First-principles data

| Compound | Symmetry | System | Method | E_vac − E_F [eV] |
|---|---|---|---|---|
| Zr3P | P42/n | (001) surface, ending in P (out of ZrP) over Zr (out of ZrP), Zr, Zr, Zr, Zr and ZrP | r²SCAN | 3.75 |
| scandium vanadium silicide (Sc₂V₃Si₄) | P4₁2₁2, No. 92 | (001)-oriented surface, outermost layer half a plane of V, subsurface Sc | r²SCAN | 3.72 |
| Cr3Si-type Mo₃Sn | - | (111)-oriented surface, outermost layer half a plane of Sn, subsurface 3 Mo | r²SCAN | 4.22 |
| Hf-Ti-Mn compound HfTi₂Mn | Immm, No. 71 | (011)-oriented surface, outermost layer Ti, subsurface Mn | r²SCAN | 3.30 |